compound & system & functional & remark & result \\
\hline
O vacancy plus added NH near the interface between amorphous SiO$_{2}$ and the amorphous InGaZnO$_{4}$ beneath it & 3.3 angstroms inside the InGaZnO$_{4}$ (amorphous) from interface 1 & HSE06 & one site in one model; includes a wider rearrangement of the stack; a lower structure may be missing; the passivant doesn't stay bonded at the defect; an unsure charge correction; its depth differs with its charge; not checked against measurements & passivation reaction energy (negative if exothermic) exchanging atoms with N2 molecules and H2 molecules (Fermi level at mid-gap of amorphous InGaZnO4) 0.98 eV; passivation reaction energy (negative if exothermic) from NH3, releasing H2 (Fermi level at mid-gap of amorphous InGaZnO4) 2.10 eV \\
near-interface Si dangling bond (3 × N back bonds) with NH$_{2}$ added, Si$_{3}$N$_{4}$ on polar Al$_{0.25}$Ga$_{0.75}$N faces & a-Si$_{3}$N$_{4}$/Al$_{0.25}$Ga$_{0.75}$N(000$\bar{1}$) N-face, interface 2, 1.0 Å into the a-Si$_{3}$N$_{4}$ & r2SCAN & one site in one model; the site was built around H, so may be tight; a lower structure may be missing; not checked against measurements & passivation reaction energy (negative if exothermic) exchanging atoms with N2 molecules and H2 molecules (Fermi level at mid-gap of Al0.25Ga0.75N) -1.69 eV; passivation reaction energy (negative if exothermic) from NH3, releasing 1/2 H2 (Fermi level at mid-gap of Al0.25Ga0.75N) -0.70 eV \\